{"formula": "amorphous HfO2 surface with OH at an areal density of 6.7 nm⁻²", "case": "Cl atom (bonded to In; accepting an H bond from O; one of 2 alike) of intact adsorbed InCl3, coverage 0.84 per nm²", "xc": "HSE06 ΔSCF on r2SCAN+rVV10 geometries", "remark": "its lab check passed, but had no case like this; one small patch, and a learned potential made the glass", "E_B(Cl 2p3/2) (adsorbate-free surface E_vac = 0, calibrated to one experimental line) [eV]": 203.20}
{"formula": "clean (0001) face of Al2O3 in the alpha phase", "case": "Cl atom (bonded to Al, and to Al of the surface; one of 2 alike) of intact adsorbed AlMeCl2, coverage 0.73 per nm²", "xc": "PBEsol ΔSCF on r2SCAN+rVV10 geometries", "remark": "its lab check passed, but had no case like this", "E_B(Cl 2p3/2) (adsorbate-free surface E_vac = 0, calibrated to one experimental line) [eV]": 204.94}
{"formula": "hydroxylated monoclinic ZrO2(-111), with 4.5 bridging OH per nm²", "case": "Cl atom (in Cl3Ti; bonded to Ti, and to Zr of the surface; Cl-Ti 2.36 Å, Cl-surface Zr 2.72 Å) of the adsorbed product of the step O-H* + TiCl4 → O-TiCl3* + HCl, coverage 0.75 per nm²", "xc": "r2SCAN ΔSCF on r2SCAN+rVV10 geometries", "remark": "its lab check passed, but had no case like this; the product may have lower forms", "E_B(Cl 2p3/2) (adsorbate-free surface E_vac = 0, calibrated to one experimental line) [eV]": 203.91}
{"formula": "fluorinated ZnO(10-10) surface of wurtzite, 11.9 F per nm²", "case": "Cl atom (bonded to 2 Zn of the surface) of reacted AlCl3 (split into AlCl2 (on F and O) and Cl (on Zn)), coverage 0.75 per nm²", "xc": "PBEsol ΔSCF on r2SCAN+rVV10 geometries", "remark": "its lab check passed, but had no case like this; the surface is metastable, as it has a lower form; other products may be lower", "E_B(Cl 2p3/2) (adsorbate-free surface E_vac = 0, calibrated to one experimental line) [eV]": 205.48}
{"formula": "Ge(100)-(2×1):H with H–Ge–Ge–H dimers", "case": "Cl atom (bonded to Ge of the surface) of the adsorbed product of the step Ge-H* + BCl3 → Ge-Cl* + BHCl2, coverage 0.78 per nm²", "xc": "HSE06 ΔSCF on r2SCAN+rVV10 geometries", "remark": "the product may have lower forms", "E_B(Cl 2p3/2) (adsorbate-free surface E_vac = 0, calibrated to one experimental line) [eV]": 203.07}
{"formula": "Ru(0001)-p(2×2)-O (θ = 1/4, hcp sites)", "case": "Cl atom (bonded to S; one of 2 alike) of intact adsorbed SOCl2, coverage 0.99 per nm²", "xc": "PBEsol ΔSCF on r2SCAN+rVV10 geometries", "remark": "at best metastable, as a reacted form is lower", "E_B(Cl 2p3/2) (E_F = 0, calibrated to one experimental line) [eV]": 198.29}
{"formula": "bare In0.5Ga0.5As(110)", "case": "Cl atom (bonded to Mo) of intact adsorbed MoO2Cl2, coverage 0.69 per nm²", "xc": "PBEsol ΔSCF on r2SCAN+rVV10 geometries", "remark": "its lab check passed, but had no case like this; the alloy is an ordered stand-in; less sure, as electrons probably drifted into a level that the hole pulls down", "E_B(Cl 2p3/2) (adsorbate-free surface E_vac = 0, calibrated to one experimental line) [eV]": 203.48}
{"formula": "clean c-TaN(100) with a distorted structure", "case": "Cl atom (bonded to Mo, and to Ta of the surface; Cl-Mo 2.42 Å, Cl-surface Ta 2.40 Å) of intact adsorbed MoOCl4, coverage 0.65 per nm²", "xc": "r2SCAN ΔSCF on r2SCAN+rVV10 geometries", "remark": "its lab check passed, but had no case like this; the thin slab distorts; the surface is metastable, as it has a lower form; partly dissociated, with a bond stretched by over 18%; the slab is probably too thin, so it may be 0.4 eV off; at best metastable, as a reacted form is lower", "E_B(Cl 2p3/2) (E_F = 0, calibrated to one experimental line) [eV]": 199.32}
{"formula": "Ir(111), with a quarter layer of O in fcc hollows (2×2)", "case": "Cl atom (bonded to Ge; 2.1 Å above the adsorbate-free surface's top heavy atom; one of 2 alike) of intact adsorbed GeCl4, coverage 0.98 per nm²", "xc": "RPBE ΔSCF on r2SCAN+rVV10 geometries", "remark": "its lab check passed, but had no case like this; at best metastable, as a reacted form is lower", "E_B(Cl 2p3/2) (E_F = 0, calibrated to one experimental line) [eV]": 198.28}
{"formula": "(101) surface of α-cristobalite SiO2 with NH2 at a coverage of 4.9 nm⁻²", "case": "Cl atom (no bond to the surface; accepting 3 H bonds from N) of reacted HCl (split into Cl (with no bond to the surface) and H (on N)), coverage 0.61 per nm²", "xc": "HSE06 ΔSCF on r2SCAN+rVV10 geometries", "remark": "its lab check passed, but had no case like this; one of several forms of this termination; the surface is metastable, as it has a lower form; other products may be lower", "E_B(Cl 2p3/2) (adsorbate-free surface E_vac = 0, calibrated to one experimental line) [eV]": 201.28}
{"formula": "NH2- and NH-covered beta-phase Si3N4(0001) (6.0 and 6.0 per nm², respectively)", "case": "Cl atom (in Cl2H3N2Si; bonded to Si; one of 2 alike) of the adsorbed product of the step N-SiCl3* + N2H4 → N-SiCl2(NHNH2)* + HCl (earlier: SiCl4 binds at N-H and loses Cl as HCl), coverage 0.67 per nm²", "xc": "PBEsol ΔSCF on r2SCAN+rVV10 geometries", "remark": "its lab check passed, but had no case like this; the product may have lower forms", "E_B(Cl 2p3/2) (adsorbate-free surface E_vac = 0, calibrated to one experimental line) [eV]": 204.17}
{"formula": "orthorhombic Hf0.5Zr0.5O2(100) on amorphous SiO2", "case": "added Cl atom (bonded to 1 Zr at 2.42 Å and 2 Hf at 2.52 to 2.82 Å; 0.6 Å into the orthorhombic Hf0.5Zr0.5O2 from the interface) at an O vacancy with added Cl (charge 0; spin moment 1 μB; 0.6 Å into the orthorhombic Hf0.5Zr0.5O2 from the interface) in a stack", "xc": "PBEsol ΔSCF on HSE06 geometries", "remark": "atoms' shifts narrowly missed their lab check; one small model of the interface; the alloy is an ordered stand-in; the mean of any spin-split line", "core-level Cl 2p3/2 binding energy (from the valence band maximum of orthorhombic Hf0.5Zr0.5O2, calibrated to one measured line) [eV]": 197.27}
{"formula": "pristine GaAs (110) facet", "case": "Cl atom (bonded to Ti; one of 2 alike) of intact adsorbed TiCl4, coverage 0.74 per nm²", "xc": "r2SCAN ΔSCF on r2SCAN+rVV10 geometries", "remark": "its lab check passed, but had no case like this", "E_B(Cl 2p3/2) (adsorbate-free surface E_vac = 0, calibrated to one experimental line) [eV]": 203.26}
{"formula": "H-terminated Si0.5Ge0.5(100)-(2×1) (one H per dimer atom)", "case": "Cl atom (in AlCl2; bonded to Al; one of 2 alike) of the adsorbed product of the step Si-H* + AlCl3 → Si-AlCl2* + HCl, coverage 0.82 per nm²", "xc": "HSE06 ΔSCF on r2SCAN+rVV10 geometries", "remark": "its lab check passed, but had no case like this; one random arrangement of the alloy; the product may have lower forms", "E_B(Cl 2p3/2) (adsorbate-free surface E_vac = 0, calibrated to one experimental line) [eV]": 204.17}
{"formula": "TiN(111), with a full layer of NH in the places of the next N", "case": "Cl atom (in Cl3Zr; bonded to Zr; accepting an H bond from N; one of 3 alike) of the adsorbed product of the step N-H* + ZrCl4 → N-ZrCl3* + HCl, coverage 1.08 per nm²", "xc": "r2SCAN ΔSCF on r2SCAN+rVV10 geometries", "remark": "its lab check passed, but had no case like this; an idealized termination; the product may have lower forms", "E_B(Cl 2p3/2) (E_F = 0, calibrated to one experimental line) [eV]": 198.49}
{"formula": "clean Rh(111) surface", "case": "Cl atom (in Cl3MoO; bonded to Mo, and to Rh of the surface; one of 2 alike) of the adsorbed product of the step MoOCl4 → MoOCl3* + Cl*, coverage 1.01 per nm²", "xc": "PBEsol ΔSCF on r2SCAN+rVV10 geometries", "remark": "its lab check passed, but had no case like this; the product may have lower forms", "E_B(Cl 2p3/2) (E_F = 0, calibrated to one experimental line) [eV]": 198.52}
{"formula": "Pt(111) surface with a 1/4 ML (2×2) oxygen overlayer in fcc hollow sites", "case": "Cl atom (bonded to Pt of the surface) of reacted SiMe3Cl (split into C3H9Si (on O) and Cl (on Pt)), coverage 0.94 per nm²", "xc": "PBEsol ΔSCF on r2SCAN+rVV10 geometries", "remark": "its lab check passed, but had no case like this; other products may be lower", "E_B(Cl 2p3/2) (E_F = 0, calibrated to one experimental line) [eV]": 196.94}
{"formula": "pristine AlN (10-10) facet", "case": "Cl atom (bonded to Al of the surface) of reacted Cl2 (split into Cl (on Al) and Cl (on N)), coverage 1.08 per nm²", "xc": "r2SCAN ΔSCF on r2SCAN+rVV10 geometries", "remark": "its lab check passed, but had no case like this; other products may be lower", "E_B(Cl 2p3/2) (adsorbate-free surface E_vac = 0, calibrated to one experimental line) [eV]": 203.49}